Computed values

We ran transition-state theory with Eckart tunneling on PBE0-D3(BJ)//ωB97X-D3(BJ) on the gas-phase abstraction reaction of H atoms with ReCl5 to give ReCl4 and HCl (remark: not checked against measurements; strong spin-orbit coupling is left out) and found that its log₁₀ of the second-order rate constant (cm³ molecule⁻¹ s⁻¹) in the infinite-pressure limit at 100 °C is -11.2, its log₁₀ of the second-order rate constant (cm³ molecule⁻¹ s⁻¹) in the infinite-pressure limit at 200 °C is -11.1, its log₁₀ of the second-order rate constant (cm³ molecule⁻¹ s⁻¹) in the infinite-pressure limit at 300 °C is -10.9 and its log₁₀ of the second-order rate constant (cm³ molecule⁻¹ s⁻¹) in the infinite-pressure limit at 400 °C is -10.8. When near-interface oxygen vacancy in a-SiO2/a-InGaZnO4 (5.9 Å into the amorphous SiO2 from interface 2, total charge 0, reaction: Si-Si + H2 → Si-H + H-Si) is calculated with r2SCAN+rVV10 (remark: one path at one site in one model; may include a change elsewhere in the stack; not checked against measurements), the forward energy barrier is 2.48 eV, the reverse activation energy is 2.04 eV and the energy change of the reaction (products minus reactants) is 0.44 eV. We ran r2SCAN on silica in P3121 (low-quartz structure, uniaxial strain ⊥ (11-20), laterally clamped) and found that its separation of the silicon–oxygen neighbours most extended by the load at 27% applied tensile strain is 1.781 Å, its separation of the silicon–oxygen neighbours most extended by the load at 30% applied tensile strain is 1.829 Å, its separation of the silicon–oxygen neighbours most extended by the load at 30.8% applied tensile strain is 1.890 Å, its separation of the silicon–oxygen neighbours most extended by the load at 31.5% applied tensile strain is 1.986 Å, its separation of the silicon–oxygen neighbours most extended by the load at 32.2% applied tensile strain is 2.089 Å and its separation of the silicon–oxygen neighbours most extended by the load at 33% applied tensile strain is 2.180 Å. We ran HSE06 on near-interface oxygen vacancy in a-Al2O3/a-InGa3Zn2O8 (d = 5.0 Å from interface 1 into a-InGa3Zn2O8, first shell 2 Ga / 2 Zn) (remark: one site in one model; a metastable level; the glass itself may hold the carrier; includes a wider rearrangement of the stack; this method missed its lab check) and found that its (+1/0) charge transition level above the VBM of amorphous InGa3Zn2O8 is 2.06 eV, its separation between the amorphous InGa3Zn2O8 conduction-band edge and the +1/0 trap level, EC − Et is 0.80 eV, its (+1/0) charge transition level above the VBM of amorphous Al2O3 is 1.83 eV and its separation between the amorphous Al2O3 conduction-band edge and the +1/0 trap level, EC − Et is 3.61 eV. When an O atom (bonded to 2 In and 2 Zn; 3.66 Å from the defect) at interstitial H (charge +1; as a hydroxyl; nearest metals Zn at 2.4 Å, Zn at 2.5 Å, Zn at 2.6 Å, In at 2.7 Å and Zn at 2.9 Å) in amorphous-phase InGaZnO4 is calculated with r2SCAN (remark: not checked against measurements; a learned potential made the glass; includes a lasting rearrangement of the glass; without the cell's charged background, about 0.2 eV higher per unit of positive charge; with the core hole its sign may differ), the initial-state contribution to the O 1s binding energy shift from the average over O atoms in the defect-free film is 0.15 eV and the initial-state contribution to the O 1s binding energy shift, referenced to the same atom with no defect present is -0.07 eV. We ran r2SCAN-D4//ωB97X-D3(BJ) on the gas-phase dissociative ionization e⁻ + MnMe(CO)4 → Mn(CO)4 + CH3⁺ + 2 e⁻ (remark: not checked against measurements; a ground state's spin is unsure) and found that its thermochemical threshold Eth(0 K) is 12.21 eV. When the gas-phase dissociative ionization e⁻ + Si(CF3)3 → Si(CF3)2 + CF3⁺ + 2 e⁻ is calculated with r2SCAN-D4//ωB97X-D3(BJ) (remark: not checked against measurements), the thermochemical threshold Eth(0 K) is 11.58 eV. We ran B2GP-PLYP-D3(BJ)//ωB97X-D3(BJ) on the gas-phase electron-impact dissociative ionization Ge(NH2)3 + e⁻ → NH2⁺ + Ge(NH2)2 + 2e⁻ (remark: not checked against measurements) and found that its thermochemical threshold Eth(0 K) is 12.52 eV. We ran ωB97X-D3(BJ) on gaseous Mo(CO)4(PF3) (name: tetracarbonyl(trifluorophosphine)molybdenum) and found that its shortest central atom–ligand distance d(Mo–C) is 1.935 Å, its longest Mo(center)–C(ligand) distance is 2.060 Å, its R_Mo–P is 2.333 Å, its min ∠C-Mo-C is 88 °, its maximum C-Mo-C angle is 178 ° and its C-Mo-P bond angle (min.) is 86 °. We ran RPBE//rev-vdW-DF2 on *CH3C(CH2)C(CH2)(CH3)O + *O → *CH3C(CH)C(CH2)(CH3)O + *OH on Ru(0001) and found that its transition-state energy relative to the separately adsorbed reactants is 1.56 eV. When the reaction O-H* + Si2Cl6 → O-Si(SiCl3)Cl2* + HCl (first ligand exchange; SiCl3 = trichlorosilyl) on bixbyite-structure In2O3(111) surface hydroxylated with 3.4 bridge-bonded OH per nm² (A = 1.78 nm² per surface cell) is calculated with rev-vdW-DF2//r2SCAN+rVV10 (remark: not checked against measurements; other bonds change too), the E(separated products) − E(separated reactants) is -0.94 eV. When antiparallel bilayer HfSe2 with eclipsed interfacial anions (AbC CbA stacking) (biaxial strain of -4%, stacking sequence read from the bottom up, capital letters denote anions) is calculated with r2SCAN+rVV10 (remark: not checked against measurements), the energy referenced to the AbC AcB stacking order is 67.00 meV per unit cell and the vertical separation between the closest atomic planes of neighboring layers is 3.696 Å. When the band of the Al-N stretch of NH2 bonded to Al (mixed with the rock of NH2 bonded to Al; motion of the slab's own bonds; the higher in wavenumber of 2 such; one mode per cell) at the reacting site before the step N-H* + Hf(NMe2)4 → N-Hf(NMe2)3* + HNMe2 on AlN(10-10) with 1 ML NH2 atop surface Al and 1 ML H atop surface N (one per site) (in-plane cell area of 0.9 nm²) is calculated with PBEsol (remark: not checked against measurements), the out-of-plane IR intensity per cell is 0.8 km/mol. We ran HSE06 on r2SCAN geometries on an Sr atom inserted into amorphous InGaZnO4 (charge q = +2, EF − E_VBM = Eg/2, mean of the per-cell minimum-energy sites) (remark: not checked against measurements; a learned potential made the glass) and found that its formation energy with μ_Sr set to the energy of an isolated Sr atom is -7.53 eV. When AlH3(N(CH3)3)/Mo(110) is calculated with RPBE//rev-vdW-DF2 (remark: the same calculation in rev-vdW-DF2 missed its lab check; some starts fell apart, so it may be short-lived), the Ead (negative = bound) is -2.60 eV and the formation energy taking Al(s), CH4(g), NH3(g) and H2(g) as the reference states is 0.78 eV. When Pbca Hf0.5Zr0.5O2 doped with Mo on 12.5% of cation sites, charge-compensated by vacancies on 6.25% of cation sites (σ = 0, single SQS configuration, Zr14Hf12Mo4O64) is calculated with HSE06 on r2SCAN+rVV10 geometries (remark: not checked against measurements), the HOMO offset relative to the polar orthorhombic Pca2_1 phase, with levels aligned at the anions is -0.01 eV and the ΔE_CBM vs polar Pca21 phase (anion alignment) is -0.16 eV. We ran PBEsol ΔSCF on r2SCAN geometries on V_Y in cubic yttrium oxide (charge -3, on the Y site with 6 O at 2.28 Å, atom: O with 3 Y at 2.13 to 2.24 Å, 2.6 Å from the defect) (remark: such values missed their lab check) and found that its O 1s core-level shift relative to the perfect crystal is -1.43 eV. When the reaction RuCpEt(CO)2 → Ru(C5H5)Et(CO)* + CO (RuCpEt(CO)2 = dicarbonyl(cyclopentadienyl)(ethyl)ruthenium) on Cu2O(100) slab with 5.6 bridge-bonded OH per nm² (native Cu oxide model) (surface cell area 1.43 nm², p = 10 Pa) is calculated with transition-state theory on HSE06-D3(BJ)//r2SCAN+rVV10 (remark: r2SCAN+rVV10 missed its lab check on sticking probabilities; a lower path may exist; with estimated vibrations), the common logarithm of the net per-site reaction rate in s⁻¹ at 150 °C, competition from other reactions ignored is -12.8, the common logarithm of the net per-site reaction rate in s⁻¹ at 250 °C, competition from other reactions ignored is -10.7, the common logarithm of the net per-site reaction rate in s⁻¹ at 350 °C, competition from other reactions ignored is -9.3 and the common logarithm of the net per-site reaction rate in s⁻¹ at 450 °C, competition from other reactions ignored is -8.2. We ran r2SCAN on a Ga atom (neighbours O at 1.87, 1.87, 1.89 and 1.92 Å; nearest metal Ga at 2.90 Å; 3.04 Å from the defect) at an O vacancy holding one H (charge 0; as H on metal; the missing O was bonded to 3 Ga; nearest metals Ga at 1.9 Å, Ga at 2.0 Å, Ga at 3.0 Å, Ga at 3.0 Å and Ga at 3.0 Å) in amorphous-phase Ga2O3 (remark: a learned potential made the glass; this form is never the stable one in HSE06) and found that its s contribution to the local spin moment in the PAW sphere is 0.002 electrons, its l = 1 projected spin population in the atom's PAW augmentation sphere is -0.001 electrons and its local d spin magnetization in the PAW sphere is 0.001 electrons. When SiH3(NMe2) adsorbed on TiN(111), with a full layer of O in the places of the next N, and H on one O in three (molecularly adsorbed at 1.08 per nm²) is calculated with rev-vdW-DF2 (remark: not checked against measurements; an idealized termination), the energy of adsorption, negative when adsorption is favorable is -0.90 eV. When CaPtCd in Pnma (r2SCAN structure, axes b < a < c) is calculated with PBEsol + Boltzmann transport with a constant mean free path (remark: the same calculation in r2SCAN missed its lab check), the apparent carrier concentration from the magnitude of the mean Hall coefficient at 295 K is 4.24 ×10²² cm⁻³ and the Hall mobility per nm of mean free path at 295 K is 0.843 cm2/V·s. We ran ωB97M-V//ωB97X-D3(BJ) on the gas-phase dissociation GaMeBr2⁺ → GaBr2 + CH3⁺ (remark: not checked against measurements) and found that its dissociation energy D_0 is 3.04 eV. We ran r2SCAN+rVV10 on the reaction Ca* + 2 F* + 2 SiCl4(g) → Ca vacancy + CaCl2(g) + 2 SiFCl3(g) at a top Ca atom (originally bonded to 7 F) on CaF2 (111) surface (surface area of 1.52 nm² per cell) (remark: this method missed its lab check on which materials etch) and found that its energy of the overall reaction per atom removed is 5.01 eV. We ran harmonic transition-state theory on rev-vdW-DF2 on the elementary step CH3CH(CH3)CH3* + * → CH3CH(CH2)CH3* + H* on θ-CuAl2(001) with Al termination (remark: this method missed its lab check on barriers) and found that its log10 of the forward rate constant in s⁻¹ at 200 °C is -2.1, its log10 of the forward rate constant in s⁻¹ at 300 °C is 0.4, its log10 of the forward rate constant in s⁻¹ at 400 °C is 2.1, its log10 kb (s⁻¹ per site, unit coverages) at 300 °C is 3.1 and its log10 γ at 300 °C, γ = reaction probability per gas-surface collision is -11.9.